With r2SCAN+rVV10, we obtain for a surface Ni atom (bonded to 4 Si; level with the surface's top heavy atom; one of 4 alike) of clean NiSi(010) surface (indexed in Pnma with b as the shortest axis) (remark: the thin slab distorts; the surface is metastable, as it has a lower form) a shortest Ni–Si bond length of 2.19 Å and a max. Ni-Si bond distance of 2.33 Å.